DFT results

HfN on nitride planes Al·Al·Al·Al·Al·Al·Al·Al·Al·Al on GaN at −2% strain, Al in channel plane 6; LDA (remark: planes in order from the GaN); least buckling of a nitride plane 0.57 Å; depth of the electron gas 13.1 Å; subband splitting 0.180 eV